Calculated properties

Q: What does a mean-field microkinetic model on RPBE//rev-vdW-DF2 (worse than guessing on published processes) give for thermal ALD of TiSi2 on Si/Ti-terminated C54-TiSi2(131) (axes a < b < c) from Ti(CH3)2Cp2, then Si3H8 (doses: 10 Pa for 2 s then 100 Pa for 10 s, with 5 s purges) (remark: this model missed its lab check; the model has no sink for the precursor's carbon, so any that stays limits growth; saturation is unsure, as dense layers rebuild the surface; no growth of TiSi2, with solid C favoured; that may be false, as this functional puts deposition too far uphill)?
A: The net GPC (Si, 100 °C) is 0.00 atoms/nm², the net GPC (Ti, 100 °C) is 0.00 atoms/nm², the net GPC (Si, 200 °C) is 0.00 atoms/nm², the net GPC (Ti, 200 °C) is 0.00 atoms/nm², the net GPC (Si, 300 °C) is 0.00 atoms/nm² and the net GPC (Ti, 300 °C) is 0.00 atoms/nm².

Task: estimate the result of a mean-field microkinetic model on optB88-vdW//rev-vdW-DF2 (worse than guessing on published processes) for thermally activated (plasma-free) ALD of Ti5Si3 on Ti5Si3(0001) exposing both Si and Ti, exposures in the order Ti(CH3)Cl3, SiHCl3, H2 (doses: 10 Pa for 2 s then 100 Pa for 10 s then 100 Pa for 10 s, with 5 s purges) (remark: this model missed its lab check; growth from the precursor alone may be false; the model has no sink for the precursor's carbon, so any that stays limits growth; some by-products' volatility is assumed; saturation is unsure, as dense layers rebuild the surface; no growth of Ti5Si3, with solid TiC favoured; that may be false, as this functional puts deposition too far uphill).
Answer: net GPC (Si, 100 °C) 0.00 atoms/nm², net GPC (Ti, 100 °C) 0.00 atoms/nm², net GPC (Si, 200 °C) -0.0066 atoms/nm² and net GPC (Ti, 200 °C) 0.00 atoms/nm²